First-principles data

trigonal Cu2GeS4Sr [P3221, no. 154], (10-10) surface plane, S-terminated, with Ge beneath, from the bulk band edges by HSE06 hybrid DFT → ionization energy 5.51 eV
RbBa4Sb3O [I4/mcm], (100) surface, ending in 2 Ba over Sb, from the bulk band edges by r²SCAN+rVV10 → ionization energy 2.45 eV
monoclinic AsSbSnSr2 [P21/m, no. 11], (1 0 0) surface plane, SnSb-terminated, with Sr beneath, from the bulk band edges by r²SCAN+rVV10 → ionization energy 3.99 eV
6-manganese tetraphosphide, (0 1 0) surface plane, terminated by half a layer of P, with P beneath, from the bulk band edges by HSE06 hybrid DFT → ionization energy 5.88 eV
tetragonal barium tritelluride (BaTe3) [P-421m, no. 113], (1 0 0) surface plane, Te-terminated, with BaTe beneath, from the bulk band edges by r²SCAN+rVV10 → ionization energy 5.44 eV
hexagonal actinium(III) chloride (AcCl3) [P63/m, no. 176], (12-30) surface plane, Cl-terminated, with Cl, Ac and 2 Cl beneath, from the bulk band edges by HSE06 hybrid DFT → ionization energy 8.72 eV
tetragonal I2Na4O [I4/mmm, no. 139], (1 0 0) surface plane, I2Na4O-terminated, with I2Na4O beneath, from the bulk band edges by r2SCAN meta-GGA → ionization energy 4.59 eV
trigonal B2BiFO4 [P32, no. 145], (0001) surface plane, F-terminated, with O beneath, from the bulk band edges by r2SCAN meta-GGA → ionization energy 7.13 eV
orthorhombic CuLuSe3Sr [Cmcm, no. 63], (0 0 1) surface plane, terminated by half a layer of SrCuSe, with Se beneath, from the bulk band edges by HSE06 hybrid DFT → ionization energy 5.24 eV
Ga4Sb3As [I-42m], (101) surface, ending in half a plane of Sb over Ga, from the bulk band edges by HSE06 hybrid DFT → ionization energy 4.82 eV
trigonal Cd2SSe [P3m1, no. 156], (10-10) surface plane, CdS-terminated, with CdSe beneath, from the bulk band edges by HSE06 hybrid DFT → ionization energy 6.31 eV
orthorhombic Al4BaS7 [Pmn21, no. 31], (1 0 0) surface plane, terminated by half a layer of BaS, with AlS2 beneath, from the bulk band edges by HSE06 hybrid DFT → ionization energy 6.16 eV
orthorhombic O12Ti4Y3 [Pnma, no. 62], (1 0 0) surface plane, terminated by 2 O, with Y and O beneath, from the bulk band edges by r²SCAN+U → ionization energy 3.79 eV
BaTeS3 [Pnma], (001) surface, ending in S over Ba, from the bulk band edges by HSE06 hybrid DFT → ionization energy 5.23 eV
Y2O2(SO4) [C2/c], (310) surface, ending in O over 4 O, from the bulk band edges by r2SCAN meta-GGA → ionization energy 7.35 eV
triclinic Sr2Sn(Se4)(OH)6·6H2O [P-1, no. 2], (0 1 0) surface plane, H-terminated, with half a layer of O and H beneath, from the bulk band edges by HSE06 hybrid DFT → ionization energy 5.30 eV
MgCdTe2 [P3m1], (10-10) surface, ending in MgTe over CdTe, from the bulk band edges by HSE06 hybrid DFT → ionization energy 5.98 eV
tetragonal lanthanum copper oxyselenide (LaCuOSe) [P4/nmm, no. 129], (1 0 2) surface plane, CuO-terminated, with Se beneath, from the bulk band edges by r2SCAN meta-GGA → ionization energy 3.91 eV
calcium-ferrite-type CaGa2O4, (1 0 0) surface plane, Ca-terminated, with O beneath, from the bulk band edges by r2SCAN meta-GGA → ionization energy 5.35 eV
triclinic Nb3O24Y11 [P1, no. 1], (-1 1 2) surface plane, O-terminated, with 3 O beneath, from the bulk band edges by r2SCAN meta-GGA → ionization energy 6.46 eV
monoclinic C10H14N2O8P2Zn2 [P21/c, no. 14], (1 0 -1) surface plane, terminated by half a layer of H, with HO (out of HO2), HP, CH, CO2, H, ZnN, C, C, C, C, C, C, ZnN, H, CO2, CH, H, HP, HO2 and 2 H beneath, from the bulk band edges by HSE06 hybrid DFT → ionization energy 7.51 eV
tetragonal FeO6SbSr2 [I4/m, no. 87], (1 1 0) surface plane, O-terminated, with FeSbO2 beneath, from the bulk band edges by r²SCAN+U → ionization energy 6.15 eV
cubic Al3As4Ga [P-43m, no. 215], (1 1 0) surface plane, Al2As2-terminated, with GaAlAs2 beneath, from the bulk band edges by r2SCAN meta-GGA → ionization energy 5.47 eV
triclinic NaP15 [P-1, no. 2], (1 -1 0) surface plane, terminated by half a layer of P, with 2 P, 2 P, P, half a layer of P and 2 P beneath, from the bulk band edges by r²SCAN+rVV10 → ionization energy 5.92 eV
monoclinic titanium(IV) carbonate (Ti(CO3)2) [P21/c, no. 14], (0 1 0) surface plane, terminated by 2 O, with C beneath, from the bulk band edges by r2SCAN meta-GGA → ionization energy 8.71 eV
monoclinic Al2Cu2Se3Te [C2, no. 5], (0 0 1) surface plane, Se-terminated, with Al beneath, from the bulk band edges by r2SCAN meta-GGA → ionization energy 5.43 eV
monoclinic CsF4V [P2/c, no. 13], (1 0 -1) surface plane, Cs2F2-terminated, with 3 F beneath, from the bulk band edges by HSE06 hybrid DFT → ionization energy 4.89 eV
bridgmanite (magnesium metasilicate) [Pnma, no. 62], (0 1 0) surface plane, MgO-terminated, with O beneath, from the bulk band edges by r2SCAN meta-GGA → ionization energy 5.71 eV
orthorhombic MgO3Sn2 [Pnma, no. 62], (0 0 1) surface plane, O-terminated, with Sn beneath, from the bulk band edges by HSE06 hybrid DFT → ionization energy 5.03 eV
olivine-type sodium tetrachlorozincate, (0 1 0) surface plane, terminated by half a layer of Na, with Cl beneath, from the bulk band edges by HSE06 hybrid DFT → ionization energy 8.16 eV
LuCuO2 [R-3m], (01-15) surface, ending in half a plane of Cu over LuO2, from the bulk band edges by r2SCAN meta-GGA → ionization energy 4.59 eV
Sn3GeTe4 [R3m], (11-20) surface, ending in half a plane of Sn2Te2 over SnGeTe2, from the bulk band edges by HSE06 hybrid DFT → ionization energy 4.12 eV